DFT results

Al$_3$O$_3$N in the amorphous state, reaction Al-N + H2 → Al-H + H-N of one molecule with one Al-N bond, single typical site, bond length 1.97 Å, target Al coordination: 3 O and 2 N, leaving N coordination: 4 Al, angles to the bond at N: 88°, 98°, 124° by PBE0-D3(BJ) on r2SCAN+rVV10 geometries (remark: barely checked against measurements; a learned potential made the glass; other bonds change too; probably about 0.2 eV too low, to judge by coupled cluster on molecules; the search is unsure in glasses with a metal) => saddle-point energy (isolated molecule + pristine glass taken as zero) 2.55 eV, activation energy E$_a$ from the lowest-energy pre-reaction state at the bond 1.71 eV
(101) surface of α-cristobalite SiO$_2$ with 4.9 Q³ silanols per nm², reaction O-SiH(NMe2)2* + OH → O-SiH(NMe2)(OH)* + NMe2 (ligand's substitution by a radical; following O-H* + SiH(NMe2)3 → O-SiH(NMe2)2* + HNMe2; the grafted Si is bonded to one O of the surface), 1.63 nm² surface cell by HSE06-D3(BJ)//r2SCAN+rVV10 with a ωB97M-V cluster correction (remark: not checked against measurements; a higher saddle may lie on the way) => E(TS) − E(separated reactants) -1.63 eV, E$_a$,rev (from adsorbed products) 0.52 eV, effective activation barrier E$_{eff}$ (maximum height of any state above any preceding state, desorption included) 0.73 eV
HfSiO$_4$ in the amorphous state, reaction Hf-O + CH3OH → Hf-OCH3 + H-O of one molecule with one Hf-O bond, attack at the Hf of one HfO6 unit, 1.87 Å bond picked for low final-state energy, leaving O shared by 2 Hf with a bridging angle of 149° by r2SCAN+rVV10 (remark: barely checked against measurements; a learned potential made the glass; other bonds change too; probably about 0.2 eV too low, to judge by coupled cluster on molecules; the search is unsure in glasses with a metal; the attacked bond doesn't fully break) => saddle-point energy (isolated molecule + pristine glass taken as zero) -0.15 eV, activation energy E$_a$ from the lowest-energy pre-reaction state at the bond 0.35 eV
Al$_2$SiO$_5$ in the amorphous state, reaction Al-O + HBr → Al-Br + H-O of one molecule with one Al-O bond, single reaction site chosen for low E$_{TS}$ and low E$_{product}$, 1.92 Å bond, first shell of attacked Al: 5 O, of leaving O: 3 Al, θ at O = 124° and 127° relative to the bond by r2SCAN+rVV10 (remark: barely checked against measurements; a learned potential made the glass; probably about 0.2 eV too low, to judge by coupled cluster on molecules; the search is unsure in glasses with a metal) => saddle-point energy (isolated molecule + pristine glass taken as zero) -0.21 eV, activation energy E$_a$ from the lowest-energy pre-reaction state at the bond 0.41 eV
Y$_2$Si$_2$O$_7$ in the amorphous state, reaction Si-O + NH3 → Si-NH2 + H-O of one molecule with one Si-O bond, lowest obtained in a survey of bonds of the same type by rev-vdW-DF2 on r2SCAN+rVV10 geometries (remark: barely checked against measurements; a learned potential made the glass; probably about 0.2 eV too low, to judge by coupled cluster on molecules; the search is unsure in glasses with a metal; the attacked bond doesn't fully break) => saddle-point energy (isolated molecule + pristine glass taken as zero) 0.45 eV
silicon-rich a-SiN:H ([H] = 13 at.%, cell composition Si$_{52}$N$_{56}$H$_{16}$), reaction Si-H + HCl → Si-Cl + H2 of one molecule with one Si-H bond, for one typical Si–H bond of length 1.48 Å, with Si bound to 1 H and 3 N and the departing H bound to 1 Si by r2SCAN+rVV10 (remark: barely checked against measurements; the glass is a bond-switching model; probably about 0.2 eV too low, to judge by coupled cluster on molecules) => saddle-point energy (isolated molecule + pristine glass taken as zero) 1.27 eV, activation energy E$_a$ from the lowest-energy pre-reaction state at the bond 1.73 eV
MgSiO$_3$ in the amorphous state, reaction Mg-O + NH3 → Mg-NH2 + H-O of one molecule with one Mg-O bond, a 1.88-Å bond chosen so that the product is low in energy, with 4 O on the attacked Mg and 1 Si plus 2 Mg on the leaving O at 118° and 119° to the bond by r2SCAN on r2SCAN+rVV10 geometries (remark: barely checked against measurements; a learned potential made the glass; other bonds change too; probably about 0.2 eV too low, to judge by coupled cluster on molecules; the search is unsure in glasses with a metal; the attacked bond doesn't fully break) => saddle-point energy (isolated molecule + pristine glass taken as zero) 1.29 eV, activation energy E$_a$ from the lowest-energy pre-reaction state at the bond 2.23 eV
amorphous hydrogenated silicon with 10 at.% hydrogen content (simulated as H$_{12}$Si$_{108}$), reaction Si-Si + CH3OH → Si-OCH3 + H-Si of one molecule with one Si-Si bond, representative site, bond length 2.36 Å, first shell of attacked Si: 4 Si, first shell of leaving Si: 4 Si at 88°, 102°, 111° to the bond by rev-vdW-DF2 on r2SCAN+rVV10 geometries (remark: barely checked against measurements; a learned potential made the glass; some cells of the glass have a lower form; probably about 0.2 eV too low, to judge by coupled cluster on molecules; the highest of 3 saddles) => saddle-point energy (isolated molecule + pristine glass taken as zero) 2.83 eV
amorphous SiC:H dielectric whose H atomic fraction is 42% (represented by Si$_{40}$C$_{44}$H$_{60}$), reaction Si-H + HBr → Si-Br + H2 of one molecule with one Si-H bond, for a single site chosen for its low-energy transition state, bond length 1.5 Å, the Si under attack bound to 1 H and 3 C and the departing H to 1 Si by r2SCAN on r2SCAN+rVV10 geometries (remark: barely checked against measurements; the glass is a bond-switching model; probably about 0.2 eV too low, to judge by coupled cluster on molecules) => saddle-point energy (isolated molecule + pristine glass taken as zero) 0.78 eV
bixbyite-structure In$_2$O$_3$(111) fluorinated to 3.4 F per nm², ligand transfer F* + SiBr4 → Br* + SiFBr3, which hands Br to a top In atom (originally bonded to 3 O and 3 F), surface unit cell of 1.78 nm² by RPBE//r2SCAN+rVV10 (remark: r2SCAN+rVV10 missed its lab check on barriers; a higher saddle may lie on the way; a lower path may exist; the barrier may be largely the molecule's release from another site) => energy of the TS referenced to the separated reactants 1.66 eV, E$_a$,rev (from the adsorbed products) 2.04 eV
fluorinated silicate glass (SiOF) containing 7 at.% F (Si$_{36}$F$_8$O$_{68}$ cell), reaction Si-O + HBr → Si-Br + H-O of one molecule with one Si-O bond, at a typical Si–O–Si linkage of 150°, breaking bond 1.62 Å, target Si bonded to 4 O, leaving O to 2 Si by r2SCAN+rVV10 (remark: barely checked against measurements; the glass is a bond-switching model; probably about 0.2 eV too low, to judge by coupled cluster on molecules) => saddle-point energy (isolated molecule + pristine glass taken as zero) 1.57 eV, activation energy E$_a$ from the lowest-energy pre-reaction state at the bond 1.72 eV
amorphous SiO_x network with stoichiometry x = 1.75 (represented by Si$_{40}$O$_{70}$), reaction Si-Si + HCl → Si-Cl + H-Si of one molecule with one Si-Si bond, one 2.3 Å Si–Si bond chosen for a low-energy product, attacked Si bonded to 3 O and 1 Si, leaving Si bonded to 3 O and 1 Si at 110°, 110° and 111° to the bond by r2SCAN+rVV10 (remark: barely checked against measurements; the glass is a bond-switching model; other bonds change too; probably about 0.2 eV too low, to judge by coupled cluster on molecules; the highest of 2 saddles) => saddle-point energy (isolated molecule + pristine glass taken as zero) 1.87 eV, activation energy E$_a$ from the lowest-energy pre-reaction state at the bond 2.32 eV
InGaZnO$_4$ in the amorphous state, reaction Zn-O + NH3 → Zn-NH2 + H-O of one molecule with one Zn-O bond, at one 1.97 Å bond picked for a low transition state, with the attacked Zn bonded to 5 O, and the leaving O to 2 Zn, 1 Ga and 1 In at angles of 91°, 104° and 148° to the bond by PBE0-D3(BJ) on r2SCAN+rVV10 geometries (remark: barely checked against measurements; a learned potential made the glass; other bonds change too; probably about 0.2 eV too low, to judge by coupled cluster on molecules; the search is unsure in glasses with a metal; the attacked bond doesn't fully break; includes a lasting rearrangement of the glass; a higher saddle may lie on the way) => saddle-point energy (isolated molecule + pristine glass taken as zero) -0.02 eV
GeSe in the amorphous state, reaction Ge-Se + HF → Ge-F + H-Se of one molecule with one Ge-Se bond, one representative reaction site, 2.4 Å bond, target Ge linked to 2 Se and 2 Ge, leaving-group Se linked to 2 Ge at 96° to that bond by rev-vdW-DF2 on r2SCAN+rVV10 geometries (remark: barely checked against measurements; a learned potential made the glass; probably about 0.2 eV too low, to judge by coupled cluster on molecules; the attacked bond doesn't fully break) => saddle-point energy (isolated molecule + pristine glass taken as zero) 0.91 eV, activation energy E$_a$ from the lowest-energy pre-reaction state at the bond 1.20 eV
amorphous ZnSnO3, reaction Zn-O + H2O → Zn-OH + H-O of one molecule with one Zn-O bond, at one 2 Å bond picked for a low transition state, with the attacked Zn bonded to 4 O, and the leaving O to 2 Zn and 1 Sn at angles of 97° and 125° to the bond by r2SCAN on r2SCAN+rVV10 geometries (remark: barely checked against measurements; a learned potential made the glass; other bonds change too; probably about 0.2 eV too low, to judge by coupled cluster on molecules; the search is unsure in glasses with a metal; includes a lasting rearrangement of the glass) => saddle-point energy (isolated molecule + pristine glass taken as zero) 0.40 eV
Si$_2$N$_2$O in the amorphous state, reaction Si-N + H2S → Si-SH + H-N of one molecule with one Si-N bond, on average for 3 bonds taken as representative by PBE0-D3(BJ) on r2SCAN+rVV10 geometries (remark: barely checked against measurements; a learned potential made the glass; probably about 0.2 eV too low, to judge by coupled cluster on molecules; many such bonds gave no path; at some sites the attacked bond doesn't fully break) => saddle-point energy (isolated molecule + pristine glass taken as zero) 3.64 eV, activation energy E$_a$ from the lowest-energy pre-reaction state at the bond 2.89 eV
La$_2$Si$_2$O$_7$ in the amorphous state, reaction La-O + CH3OH → La-OCH3 + H-O of one molecule with one La-O bond, one typical reaction site, bond length 2.74 Å, first shell of the attacked La: 7 O, of the leaving O: 4 La at 94°, 105° and 133° to the bond by PBE0-D3(BJ) on r2SCAN+rVV10 geometries (remark: barely checked against measurements; a learned potential made the glass; other bonds change too; probably about 0.2 eV too low, to judge by coupled cluster on molecules; the search is unsure in glasses with a metal) => saddle-point energy (isolated molecule + pristine glass taken as zero) 1.51 eV, activation energy E$_a$ from the lowest-energy pre-reaction state at the bond 0.13 eV
GeS$_2$ in the amorphous state, reaction Ge-S + H2S → Ge-SH + H-S of one molecule with one Ge-S bond, on average for 3 bonds taken as representative by r2SCAN on r2SCAN+rVV10 geometries (remark: barely checked against measurements; a learned potential made the glass; probably about 0.2 eV too low, to judge by coupled cluster on molecules) => saddle-point energy (isolated molecule + pristine glass taken as zero) 1.52 eV, activation energy E$_a$ from the lowest-energy pre-reaction state at the bond 0.98 eV
borophosphosilicate glass with three B and two P to 14 Si (modelled as Si28B6P4O75), reaction Si-O + CH3OH → Si-OCH3 + H-O of one molecule with one Si-O bond, at one 1.62 Å bond picked as typical, with the attacked Si bonded to 4 O, and the leaving O to 2 Si at an angle of 143° to the bond by r2SCAN on r2SCAN+rVV10 geometries (remark: barely checked against measurements; the glass is a bond-switching model; probably about 0.2 eV too low, to judge by coupled cluster on molecules) => saddle-point energy (isolated molecule + pristine glass taken as zero) 1.95 eV, activation energy E$_a$ from the lowest-energy pre-reaction state at the bond 1.53 eV
amorphous Si3N4 with 4.3 NH2 and 4.3 NH per nm², etch step (*N)3Si(NH2) + HF(g) + HF(g) → (*N)3SiF + HF(g) + NH3(g) (HF replacing NH2, with a second HF as the proton's relay), at the Si that starts bonded to N at 1.72, N at 1.75, N at 1.77 and N at 1.77 Å, whose 1.72 Å bond breaks, 1.16 nm² cell by rev-vdW-DF2//r2SCAN+rVV10 (remark: r2SCAN+rVV10 missed its lab check on barriers; a higher saddle may lie on the way; its edge-sharing tetrahedra may be unusually reactive; one patch of a glass that a learned potential made; one site of one small amorphous model; the saddle covers only a later part of the step; the surface is metastable, as it has a lower form) => ΔE‡ measured from the separated reactants -0.71 eV
Si(100)-(2×1), with one Cl on each dimer atom, etch step (*O)2(*SiCl)SiCl + Cl(g) → (*O)(*SiCl)SiCl2 + *O• (Cl• breaking the Si-O back bond, from the Si side; O inserted in two of its back bonds), 1.18 nm² cell by RPBE//r2SCAN+rVV10 (remark: r2SCAN+rVV10 missed its lab check on barriers; a lower path may exist; any barrier to the etchant's arrival is left out; its electronic state is in doubt; other bonds change too; semilocal DFT tends to lower or remove radicals' barriers; the saddle covers only a later part of the step; without the halogen atom's spin-orbit coupling) => energy of the TS referenced to the separated reactants -0.24 eV
organosilicate glass (SiCOH) with one methyl group to each Si (modelled as Si22C22O33H66), reaction Si-CH3 + HBr → Si-Br + CH4 of one molecule with one Si-CH3 bond, at one 1.84 Å bond picked as typical, with the attacked Si bonded to 3 O and 1 C, and the leaving C to 3 H and 1 Si at angles of 109°, 112° and 112° to the bond by r2SCAN+rVV10 (remark: barely checked against measurements; the glass is a bond-switching model; probably about 0.2 eV too low, to judge by coupled cluster on molecules) => saddle-point energy (isolated molecule + pristine glass taken as zero) 1.48 eV, activation energy E$_a$ from the lowest-energy pre-reaction state at the bond 1.96 eV
Hf$_2$Si$_2$O$_5$N$_2$ in the amorphous state, reaction Si-N + HCl → Si-Cl + H-N of one molecule with one Si-N bond, one 1.75 Å bond picked for low TS energy and forming Si–N–Si angles of 110° and 120°, with 2 O and 2 N on the attacked Si and 3 Si on the leaving N by r2SCAN on r2SCAN+rVV10 geometries (remark: barely checked against measurements; a learned potential made the glass; other bonds change too; probably about 0.2 eV too low, to judge by coupled cluster on molecules; the search is unsure in glasses with a metal; the attacked bond doesn't fully break; a higher saddle may lie on the way) => saddle-point energy (isolated molecule + pristine glass taken as zero) 1.70 eV
amorphous phosphosilicate with a 1:8 phosphorus-to-silicon atom ratio (represented by Si$_{32}$P$_4$O$_{74}$), reaction Si-O + CH3OH → Si-OCH3 + H-O of one molecule with one Si-O bond, at a typical Si–O–Si linkage of 132°, breaking bond 1.61 Å, target Si bonded to 4 O, leaving O to 2 Si by r2SCAN+rVV10 (remark: barely checked against measurements; the glass is a bond-switching model; probably about 0.2 eV too low, to judge by coupled cluster on molecules) => saddle-point energy (isolated molecule + pristine glass taken as zero) 1.69 eV, activation energy E$_a$ from the lowest-energy pre-reaction state at the bond 2.32 eV